[hybrid DFT (HSE06)] Ag₂O₃ (Fdd2): formation energy from the elements = 0.28 eV/atom; vs observed: formation enthalpy = 33.9 kJ/mol (298 K)
[MACE-MPA-0 (machine-learned potential)] NiAgSn (I4/mmm): formation energy from the elements = -0.01 eV/atom